First-principles data

calcium copper zinc silicide CaCuZnSi2 (I-4m2) by r2SCAN => electric field gradient Vzz at Ca 0.68 ×10²¹ V/m², Ca-site field-gradient asymmetry parameter 0.00, abs(CQ) for Ca 0.668 MHz, frequency of the uppermost Ca NQR line 0.143 MHz, electric field gradient Vzz at Cu -1.83 ×10²¹ V/m², Cu-site field-gradient asymmetry parameter 0.00